DFT results

formula  case  method  remark  result
unsupported 6-cation-layer (010) slab cleaved from ferroelectric o-Hf0.5Zr0.5O2 (Pca21)  polar direction c, Hf and Zr on alternate planes, 2×1 cell, adsorbate-free, 2 Gd on the Hf sublattice with 1 O vacancy per 53 Å² cell, dopants in the innermost layers  LDA on r2SCAN+rVV10 geometries  not checked against measurements; the doped film is only metastable; includes a rearrangement of a face  dopant formation energy with bixbyite Gd2O3 as source and monoclinic HfO2 as sink -0.241 eV per Gd; abs. change in face-to-face E_vac offset (doped vs. undoped) 0.07 eV
reaction ScCp2Cl* → Sc(cyclo[CCHCHCHCH])CpCl* + H* on Al/Sc-terminated Al3Sc(111) precovered with 5.4 C2H5 per nm²  slab area 2.03 × 10⁻¹⁴ cm² per cell  harmonic transition-state theory on RPBE//rev-vdW-DF2  the barrier may be too high, as the path starts above the reactants' lowest state; may be too fast, as any rise to the separated fragments isn't counted; the reactant is unbound in this method, so this means little  log₁₀ of the forward rate constant kf (s⁻¹) at 200 °C -21.6; log₁₀ of the forward rate constant kf (s⁻¹) at 300 °C -15.6; log₁₀ of the forward rate constant kf (s⁻¹) at 400 °C -11.4